Calculated properties

Formula & Method & Remark & Valence band offset ΔE$_v$ (positive if lower in the substrate) [eV] & Conduction band offset ΔE$_c$ (positive if lower in the substrate) [eV] \\
\hline
YSF(0001) grown on CdCl$_2$(0001) & r2SCAN+rVV10 with HSE06 band edges & - & 1.81 & 0.481 \\
Pbca HfO2(011) on Pnna BiNbO4(010) & r2SCAN+rVV10 with HSE06 band edges & - & -0.502 & 1.37 \\
R-3 CaPtF6(01-12) on F-43m CdTe(110) & r2SCAN+rVV10 with HSE06 band edges & - & -3.72 & -0.365 \\
Li$_3$As(0001) grown on InP(111)B & r2SCAN+rVV10 with HSE06 band edges & - & 0.839 & 0.539 \\
BaSnO$_3$(110) grown on cubic CdS(110) & r2SCAN+rVV10 with HSE06 band edges & - & -1.46 & -0.988 \\
I4/mcm RbN3(112) on P63/mmc SrCuAs(10-12) & r2SCAN+rVV10 with HSE06 band edges & - & -4.01 & 1.02 \\
Ba$_2$HfS$_4$(110) grown on TiO$_2$(110) (P4$_2$/mnm) & r2SCAN+rVV10 with HSE06 band edges & - & 1.98 & 0.232 \\
RuGa$_2$(111) grown on trigonal SiO$_2$(01-11) & r2SCAN+rVV10 with HSE06 band edges & - & 4.60 & -2.68 \\
P-4m2 HgCdTe2(100) [zincblende (110)] on P4mm PbTiO3(100) & r2SCAN+rVV10 with HSE06 band edges & - & 1.45 & -0.972 \\
tetragonal PbTiO$_3$(100) grown on CaS(100) & r2SCAN+rVV10 with HSE06 band edges & - & -1.06 & -1.59 \\
ScAlN$_2$(010) [wurtzite (10-10)] grown on cubic GaN(100) & r2SCAN+rVV10 with HSE06 band edges & - & 0.240 & 1.45 \\
P21/m TiS3(001) on R-3c Al2O3(11-23), fit 3 & r2SCAN+rVV10 with HSE06 band edges & - & 0.970 & -6.14 \\
Sr$_2$Sn(100) grown on Ta$_3$N$_5$(110) & r2SCAN+rVV10 with HSE06 band edges & - & 1.88 & 0.173 \\
P2/c LuTaO4(010) on P63/mmc MoSe2(0001) & r2SCAN+rVV10 with HSE06 band edges & - & -3.64 & 0.663 \\
R-3m KErS2(10-14) on Pm-3m SrTiO3(110) & r2SCAN+rVV10 with HSE06 band edges & 4f levels left out & 2.00 & 1.86 \\
NbO$_2$(101) grown on ZrSe$_2$(0001) & r2SCAN+rVV10 with HSE06 band edges & - & -0.592 & 0.0797 \\
F-43m CdTe(111)B on R-3c Al2O3(0001), fit 2 & r2SCAN+rVV10 with HSE06 band edges & - & 1.25 & -5.66 \\
Rb$_2$Se(111) grown on Sc$_2$O$_2$S(0001) & r2SCAN+rVV10 with HSE06 band edges & - & 2.35 & 1.73 \\
InGaN$_2$(110) [wurtzite (10-10)] grown on PtS(101) & r2SCAN+rVV10 with HSE06 band edges & - & -0.620 & -0.592 \\
LiO(10-10) grown on AlN(10-10) & r2SCAN+rVV10 with HSE06 band edges & - & -0.131 & -1.41 \\
NaCl(100) grown on SrBi$_2$Ta$_2$O$_9$(100) & r2SCAN+rVV10 with HSE06 band edges & - & -0.380 & 2.57 \\
C2/m Ga4GeO8(001) on P42/mnm TiO2(100) & r2SCAN+rVV10 with HSE06 band edges & - & -0.566 & 0.307 \\
RuS$_2$(100) grown on Bi$_2$OS$_2$(001) & r2SCAN+rVV10 with HSE06 band edges & - & -0.109 & 0.701 \\
KCl(100) grown on PbSe(100) & r2SCAN+rVV10 with HSE06 band edges & - & -3.36 & 2.93 \\